## fluorinated α-Al2O3(0001), with 15.3 bridging F per nm², then modified (O replaced by 2 F: 4.4 per nm²), recoil ejection of AlF from the surface, outward-normal kick to the whole AlF group incl. shared ligands, 5 Al-F and 1 F-Al bonds to the surface, Al 1.17 Å below the highest atom, 1.37 nm² cell, 0 K
r2SCAN results
mean length of its Al-F bonds to the surface (before the kick): 1.81 Å
length of its F-Al bond to the surface (before the kick): 1.85 Å
Al-F bond length within the group (before the kick): 1.79 Å
total Bader charge of the group (before the kick): 1.70 e
Bader charge of the kicked Al (before the kick): 2.55 e
mean Bader charge of the Al bonded to it (before the kick): 2.54 e